Ag2ZnGeTe4 (I-42m), tellurium-site bismuth (Bi_Te), on 1 of 16 sublattice sites; r²SCAN; substitutional energy: 1.12 eV
Sr3Cu2Ga7 (C2/m), copper-site zinc (Zn_Cu), on 1 of 6 sublattice sites; PET-OMat-S (machine-learned potential); substitutional energy: 0.04 eV
A15 Nb3Ir, niobium-site strontium (Sr_Nb), on 1 of 24 sublattice sites; r²SCAN; substitutional energy: 4.29 eV
Y3Sc2InN6 (Cm), yttrium-site titanium (Ti_Y) (site 2 of 3), on 1 of 6 sublattice sites; PET-OMat-S+D3(BJ) (machine-learned potential); substitutional energy: 0.59 eV
CsKMgPb (Pm), Ga substituting for Pb, 1 in 12; vdW-DF-C09 (remark: doubtful: it includes the strain energy of another functional's geometry); substitutional energy: 0.91 eV
Hf2Ge (I4/mcm), hafnium-site chromium (Cr_Hf), on 1 of 16 sublattice sites; r²SCAN (remark: doubtful); substitutional energy: 1.91 eV
Rb3SbF6 (R3), antimony-site tin (Sn_Sb), on 1 of 4 sublattice sites; r²SCAN; substitutional energy: 0.01 eV
alpha-Zn3V2O8, vanadium-site iridium (Ir_V), on 1 of 4 sublattice sites; GGA-PBEsol; substitutional energy: 8.54 eV
YSc6InN8 (C2/m), Si substituting for N (next to 4 Sc and 2 Y), 1 in 16; optB86b-vdW (remark: doubtful: it includes the strain energy of another functional's geometry); substitutional energy: 7.18 eV
ZrTiMoCu (F-43m), titanium-site manganese (Mn_Ti), on 1 of 8 sublattice sites; HSE (remark: doubtful); substitutional energy: 0.75 eV
V10Si6C (P-31m), vanadium-site tungsten (W_V) (site 3 of 3), on 1 of 20 sublattice sites; GGA-PBEsol; substitutional energy: 0.51 eV
YPt4GaAl2 (R-3m), gallium-site zinc (Zn_Ga), on 1 of 4 sublattice sites; r²SCAN; substitutional energy: 0.06 eV
TaRuCu2 (I4/mmm), ruthenium-site nickel (Ni_Ru), on 1 of 9 sublattice sites; r²SCAN; substitutional energy: 0.44 eV
Pt4CuSe8 (R-3m), selenium-site phosphorus (P_Se) (3-fold site), on 1 of 16 sublattice sites; GGA-PBEsol; substitutional energy: 0.61 eV
B3As2Sb (I-4m2), arsenic-site tin (Sn_As), on 1 of 10 sublattice sites; HSE (remark: doubtful: it includes the strain energy of another functional's geometry); substitutional energy: 2.06 eV
In3PAs2 (Pm), phosphorus-site sulfur (S_P) (site 1 of 2), on 1 of 4 sublattice sites; HSE (remark: doubtful: it includes the strain energy of another functional's geometry); substitutional energy: 0.27 eV
Sr4GaSi3 (Pmm2), gallium-site aluminum (Al_Ga), on 1 of 4 sublattice sites; r2SCAN+rVV10; substitutional energy: 0.50 eV
In (I4/mmm), Bi substituting for In, 1 in 32; optPBE-vdW; substitutional energy: 0.07 eV
Fe2CoGe (F-43m), iron-site manganese (Mn_Fe) (next to 4 Co and 4 Fe), on 1 of 16 sublattice sites; r²SCAN; substitutional energy: 0.01 eV
In4NAs3 (P-4m2), Si substituting for N, 1 in 4; SOGGA (remark: doubtful: it includes the strain energy of another functional's geometry); substitutional energy: 0.10 eV
Hf4Co7Ge6 (Im-3m), cobalt-site tungsten (W_Co) (6-fold site), on 1 of 14 sublattice sites; MS0 (remark: doubtful: it includes the strain energy of another functional's geometry); substitutional energy: 0.62 eV
Mo5RuAgAl (Pmm2), aluminum-site silicon (Si_Al), on 1 of 4 sublattice sites; r²SCAN; substitutional energy: -0.11 eV
PtTeSe4 (C2/m), P substituting for Se (2-fold site), 1 in 24; PET-OMat-S (machine-learned potential) (remark: doubtful: it includes the strain energy of another functional's geometry); substitutional energy: 0.33 eV
MgScInS4 (Imma), sulfur-site oxygen (O_S) (next to 1 In, 1 Mg and 2 Sc), on 1 of 16 sublattice sites; GGA-PBEsol; substitutional energy: -1.47 eV